Simulation summary

With rev-vdW-DF2, we obtain for subsurface P_i in Mo(110) (1.8 P atoms/nm², most stable site up to 2.15 Å deep) (remark: metastable, as a structure with a displaced host atom lies over 1 eV lower) a ν_min(P) (lowest of 3 modes, fixed host) of 384 cm⁻¹, a middle of the three vibrational frequencies of P (host atoms fixed) of 426 cm⁻¹ and a highest of the three P normal-mode frequencies in a rigid host of 587 cm⁻¹.

With rev-vdW-DF2, we obtain for the transition state for diffusion of P into the Co/Si-terminated CoSi2(110) surface (1.2 P atoms/nm², between its most stable site on the surface and that up to 2.15 Å deep) (remark: the saddle leads to a state with a displaced host atom) a frequency ν of the softer of the two P vibrations perpendicular to the diffusion path, host held fixed of 308 cm⁻¹ and a larger of the two phosphorus normal-mode frequencies transverse to the reaction path with the host immobilized of 351 cm⁻¹.